compound  symmetry  system  theory  energy relative to the unstrained cell [meV/atom]  uniaxial stress, positive in tension [GPa]
Sn4PbSe5  I4/m, no. 87  +2.4% uniaxial strain along [100]  r2SCAN  4.320  2.081